Task: estimate the CCSD(T)//ωB97X-D3(BJ) result for the gas-phase electron-impact dissociative ionization PtBr2(CO) + e⁻ → Br⁺ + PtBr(CO) + 2e⁻ (remark: not checked against measurements; includes a large, rough spin-orbit shift).
Answer: thermochemical threshold energy at 0 K 13.86 eV

Q: What does CCSD(T)//ωB97X-D3(BJ) give for the gas-phase dissociative electron attachment e⁻ + InOF → InO⁻ + F (remark: not checked against measurements)?
A: The thermochemical threshold energy at 0 K is 1.70 eV.

Task: estimate the PBE0-D3(BJ)//ωB97X-D3(BJ) result for the gas-phase dissociative ionization e⁻ + SiF4(NHMe2) → SiF4⁺ + HNMe2 + 2 e⁻ (remark: not checked against measurements).
Answer: thermochemical threshold energy at 0 K 15.48 eV

Q: What does PBE0-D3(BJ)//ωB97X-D3(BJ) give for the reaction GeH(GeH3)(g) + e⁻ → GeH⁺(g) + GeH3⁻(g) + e⁻ (remark: not checked against measurements)?
A: The thermochemical threshold energy at 0 K is 8.60 eV.

Q: What does r²SCAN-D4//ωB97X-D3(BJ) give for the gas-phase dissociative ionization e⁻ + SiMeBr → SiMe + Br⁺ + 2 e⁻ (remark: not checked against measurements)?
A: The thermochemical threshold energy at 0 K is 15.68 eV.

Q: What does CCSD(T)//ωB97X-D3(BJ) give for the gas-phase dissociative electron attachment e⁻ + SiMe2(OEt) → SiMe2⁻ + OEt (remark: not checked against measurements; a structure keeps a stray imaginary mode)?
A: The thermochemical threshold energy at 0 K is 3.33 eV.

Q: What does CCSD(T)//ωB97X-D3(BJ) give for the gas-phase dissociative electron attachment e⁻ + VOF3 → VOF2 + F⁻ (remark: not checked against measurements; some of this molecule's thresholds have a large triples correction)?
A: The thermochemical threshold energy at 0 K is 1.75 eV.

Task: estimate the B2GP-PLYP-D3(BJ)//ωB97X-D3(BJ) result for the gas-phase dissociative electron attachment e⁻ + AlH(CF3) → AlH + CF3⁻ (remark: not checked against measurements).
Answer: thermochemical threshold energy at 0 K 0.22 eV